DFT results

HSE06 gives Th3GeO8 [I-42m] a theoretical band-gap energy of 5.70 eV.
r2SCAN gives the rhenium boride Re3B [Cmcm] a magnetic moment per atom of 0.00 μ_B/atom.